First-principles data

Crystal  Space group  Case  Method  Remark  Result
m-HfO2  -  point defect Mn_Hf, total magnetic moment 4 μB for q = -1 and 5 μB for q = -2  HISS  such values missed their lab check  photon energy of vertical emission on electron capture at charge -1, if radiative 1.61 eV; vertical electron photoionization energy of the defect in charge state -2 4.91 eV
a C vacancy near the interface of SiO2 on 4H-SiC(11-20)  -  2.2 Å into the 4H-SiC from interface 2, at a site bonded to 4 Si  TASK  one site in one model; one charge is only metastable; the defect moves or rebonds away from this site; the same calculation in HSE06 missed its lab check  ε(+2/+1) − E_VBM, 4H-SiC -0.64 eV; ε(0/-2) − E_VBM, 4H-SiC 3.01 eV
aqueous cleavage of the Si-O bond of SiH2(SiH3)-OH (a cluster model of silicon) by HF with H3O⁺  -  1 M pre-complexed etchant, +3 explicit H2O, associative route  ωB97M-V/C-PCM//B3LYP-D4  this method missed its lab check; no saddle was found, so a constrained structure stands in for it  relative free energy of TS2 at 25 °C (Si-O cleavage, separated reactants taken as zero) 16.8 kJ mol⁻¹
the gas-phase reaction Zr(NMe2)(OMe)3 → Zr(NMe2)(OMe)2 + OMe  -  -  a collision-limit estimate on r2SCAN-D4//PBE0-D3(BJ)  not checked against measurements  log10 of an upper bound on the high-pressure rate constant in s⁻¹ at 200 °C -29.8; log10 of an upper bound on the high-pressure rate constant in s⁻¹ at 300 °C -21.3; log10 of an upper bound on the high-pressure rate constant in s⁻¹ at 400 °C -15.3
B32 LiZn  -  -  RPBE + Boltzmann transport  the same calculation in r2SCAN missed its lab check  electron mean free path at 295 K, ρλ/ρph 10.2 nm; current-weighted electron MFP at 295 K 10.6 nm
TiH2Cl + Cl⁻ channel of DEA to gaseous TiH2Cl2  -  -  B2GP-PLYP-D3(BJ)//ωB97X-D3(BJ)  not checked against measurements  thermochemical onset at 0 K 0.92 eV
3C-SiC  F-43m  interstitial Al, charge +3  r2SCAN  -  onsite force constant Φii of the aluminum atom along any direction 31.2 eV/Å²
adsorbed SiH4 on clean GaP(110)  -  intact molecule, surface coverage 0.80 nm^-2  r2SCAN+rVV10  this method missed its lab check  adsorption energy, defined as E(adsorbate/surface) − E(surface) − E(free adsorbate) -0.39 eV
a free-standing (101) film of 8 cation layers cut from polar orthorhombic (Pca21) Hf0.5Zr0.5O2  -  polar axis c, Hf and Zr in alternate planes, with 1 × (O replaced by 2 F) on each face per 37 Å² cell  one-shot HSE06 on r2SCAN+rVV10 orbitals and geometries  not checked against measurements  ΔE_bulk of the parent phase relative to the m-phase (P21/c) 66.1 meV per cation
YAG (Y3Al5O12)  -  point defect W_i, chemical potentials referenced to the elemental phases  HSE06  a lower state may be missing; a hybrid suits this metal reservoir poorly; not checked against measurements  midgap formation energy 6.46 eV; most stable charge state with the Fermi level at midgap 4 e; formation energy at the VBM for charge state +5 -8.13 eV; formation energy at the VBM for charge state +4 -6.13 eV; formation energy at the VBM for charge state +3 -2.84 eV; formation energy at the VBM for charge state +2 1.51 eV
CH3Cl adsorbed on the Ni (111) facet  -  -  rev-vdW-DF2  this method missed its lab check  energy of adsorption (negative = exothermic) -0.48 eV; E_form (ref. CH4(g), HCl(g), H2(g)) 0.36 eV
gas-phase reaction HfCpCl3 + SiF(OH)(OSiH3)2 → Hf(OSiF(OSiH3)2)Cl3 + CpH  -  second reactant: a molecular model of a silanol beside a fluoride; surface modeled: silica  ωB97X-D3(BJ)  another of the model's groups binds in the highest saddle, which may lie too low  entropy of activation at 298 K with respect to the free reactants (singlet channel, 1 bar standard state) -246.0 J/(mol K); vibrational zero-point component of Δ‡H on the singlet PES referenced to the separated reactants -7.7 kJ mol⁻¹
Ga2O3 (amorphous)  -  O atom (bonded to 3 Ga; 3.63 Å from the defect) at interstitial H (charge +1; as a hydroxyl; nearest metals Ga at 2.3 Å, Ga at 2.4 Å, Ga at 2.4 Å, Ga at 2.8 Å and Ga at 3.0 Å)  LAK on r2SCAN geometries  such values missed their lab check; a learned potential made the glass  ¹⁷O quadrupolar coupling constant C_Q -5.39 MHz
*CH3CH2I → *C2H5 + *I over Co(0001)  -  -  harmonic transition-state theory on rev-vdW-DF2  this method missed its lab check on barriers; the barrier may be too low, as DFT didn't follow the whole path  log10 of the forward rate constant in s⁻¹ at 200 °C 11.4; log10 of the forward rate constant in s⁻¹ at 300 °C 11.8; log10 of the forward rate constant in s⁻¹ at 400 °C 12.0; common logarithm of the rate constant of the back reaction in s⁻¹ per site, at 300 °C and unit coverages 0.6; log10 of the reactive sticking coefficient at 300 °C 0.0
the reaction Al(CH3)Cl* → AlCl* + CH3* on Al-terminated γ-TiAl(110)  -  -  RPBE//rev-vdW-DF2  -  transition-state energy relative to the adsorbed reactant 0.42 eV
the gas-phase dissociative electron attachment e⁻ + HfO(OH) → HfO⁻ + OH  -  -  B2GP-PLYP-D3(BJ)//ωB97X-D3(BJ)  not checked against measurements  thermochemical onset at 0 K 4.23 eV